1. hydroxylated α-cristobalite SiO₂(101) (4.9 OH/nm², single silanols), etch step (*O)3GeF + HCl(g) → (*O)2GeClF + *OH (HCl breaking the Ge-O back bond; Ge in place of the reacting Si atom), simulation cell of 1.63 nm²: RPBE//r²SCAN+rVV10 (remark: not checked against measurements) binding energy of the reactant to the surface (negative if bound) 0.06 eV, energy change on forming the product from the separated reactants 0.42 eV, product energy relative to the separated reactants at the best site found 0.09 eV
2. Si(111), with one H on each top Si atom, etch step (*Si)3SiH + HF(g) → (*Si)2SiHF + *SiH (HF breaking the Si-Si back bond), 1.15 nm² cell: rev-vdW-DF2//r²SCAN+rVV10 (remark: not checked against measurements) initial-state adsorption energy E_ads (negative values indicate binding) -0.13 eV, energy of the product relative to the separated reactants -0.24 eV
3. 4H-SiC(0001), with one H on each top Si atom, etch step (*C)3SiH + HF(g) → (*C)3SiF + H2(g) (HF replacing H), 0.98 nm² cell: r²SCAN+rVV10 (remark: not checked against measurements; on the hexagonally stacked one of this polytype's two terraces) binding energy of the reactant to the surface (negative if bound) -0.12 eV, reaction energy from separated reactants to separated products -1.39 eV, E(adsorbed products) − E(separated reactants) -1.41 eV, desorption energy E_des of the volatile product 0.03 eV
4. otherwise H-covered Ge(001)-2×1, reaction Ga(CH3)3(g) → Ga(CH3)2* + CH3* (dissociative adsorption) at the two atoms of one dimer (bare Ge and bare Ge), 2.56 nm² cell: HSE06-D3(BJ)//r²SCAN+rVV10 with a ωB97M-V cluster correction (remark: not checked against measurements) binding energy before reaction (negative if bound) -0.74 eV, E(product) − E(separated reactants) -2.30 eV
5. hydroxylated monoclinic HfO₂(-111) with 2.3×10¹⁴ cm⁻² terminal and 2.3×10¹⁴ cm⁻² bridging OH groups, reaction O-HfCl3* + H2O → O-HfCl2(OH)* + HCl (co-reactant's ligand exchange; following O-H* + HfCl4 → O-HfCl3* + HCl; the grafted Hf is bonded to two O and one OH of the surface), A = 1.31 nm² per surface cell: r²SCAN+rVV10 (remark: not checked against measurements) binding energy before reaction (negative if bound) -1.45 eV, reaction energy from separated reactants to separated products -0.15 eV
6. β-Si₃N₄(0001) bearing 6.0 NH₂ groups and 6.0 NH groups per nm², reaction Hf-N-H* + TaCl5 → Hf-N-TaCl4* + HCl (next cycle's ligand exchange; following N-H* + HfCl4 → N-HfCl3* + HCl and then N-HfCl3* + NH3 → N-HfCl2(NH2)* + HCl and then N-HfCl2(NH2)* + NH3 → N-HfCl(NH2)2* + HCl and then N-HfCl(NH2)2* + NH3 → N-Hf(NH2)3* + HCl; the grafted Hf is bonded to one N and two NH2 of the surface), A = 1.50 nm² per surface cell: HSE06-D3(BJ)//r²SCAN+rVV10 (remark: not checked against measurements; other bonds change too) binding energy before reaction (negative if bound) -2.82 eV
7. InF₃(01-12) surface, ligand transfer F* + BCl3 → Cl* + BFCl2, which hands Cl to a top In atom (originally bonded to 6 F; already with 1 Cl in place of as many F), surface area of 1.17 nm² per cell: rev-vdW-DF2//r²SCAN+rVV10 (remark: not checked against measurements) initial-state adsorption energy E_ads (negative values indicate binding) -1.10 eV, reaction energy from the separated reactants to the separated products -0.59 eV, reaction energy to the adsorbed products, referenced to the separated reactants, excluding desorption -1.85 eV, desorption energy of the volatile product 1.25 eV
8. fluorinated α-Al₂O₃(0001) with 15.3 F/nm², ligand transfer F* + BCl3 → Cl* + BFCl2, which hands Cl to a top Al atom (originally bonded to 3 O and 3 F; already with 1 Cl in place of as many F), surface area of 1.37 nm² per cell: HSE06-D3(BJ)//r²SCAN+rVV10 (remark: not checked against measurements) initial-state adsorption energy E_ads (negative values indicate binding) -0.41 eV, net reaction energy including product desorption, relative to the separated reactants, for the lowest-energy surface form found 0.58 eV
9. Cl-terminated Si(001)-(2×1) with a subsurface Ge neighbour (one atom, just below the reaction site), reaction H2(g) + Cl* → H* + HCl(g) (exchange with a surface group; the two bonds swap partners) at a surface Si atom, A = 2.36 nm² per surface cell: ωB97M-V//r²SCAN+rVV10 (remark: not checked against measurements) binding energy before reaction (negative if bound) -0.04 eV, reaction energy from separated reactants to separated products 0.73 eV, reaction energy to the adsorbed product state, referenced to the separated reactants, before desorption 0.59 eV, desorption energy of the gas-phase product 0.14 eV
10. F-terminated β-Ga₂O₃(010) (11.6 F/nm²), ligand transfer F* + AlCl3 → Cl* + AlFCl2, which hands Cl to a top Ga atom (originally bonded to 3 F and 2 O), surface area of 1.37 nm² per cell: r²SCAN+rVV10 (remark: not checked against measurements; the surface is metastable, as it has a lower form) initial-state adsorption energy E_ads (negative values indicate binding) -2.55 eV, reaction energy from the separated reactants to the separated products -0.62 eV, reaction energy to the adsorbed products, referenced to the separated reactants, excluding desorption -2.71 eV, desorption energy of the volatile product 2.09 eV
11. H-terminated In₀.₅Ga₀.₅P(001)-(2×2), reaction SiH4(g) + H* → SiH3* + H2(g) (exchange with a surface group; the molecule's H atom bonds to the surface group's H atom, and the rest of the molecule stays on the surface) at a surface P atom, each dimer carrying one hydrogen atom, supercell area 1.28 nm²: RPBE//r²SCAN+rVV10 (remark: not checked against measurements; one random arrangement of the alloy) binding energy before reaction (negative if bound) 0.16 eV, reaction energy from separated reactants to separated products 0.35 eV, reaction energy to the adsorbed product state, referenced to the separated reactants, before desorption 0.42 eV, desorption energy of the gas-phase product -0.07 eV
12. clean (0001) surface of Ru, reaction TaCl5 → TaCl4* + Cl* (dissociative adsorption), A = 1.01 nm² per surface cell: rev-vdW-DF2//r²SCAN+rVV10 (remark: not checked against measurements) binding energy before reaction (negative if bound) -3.48 eV, E(product) − E(separated reactants) -3.39 eV, energy of the product at the best site found, relative to the separated reactants -4.12 eV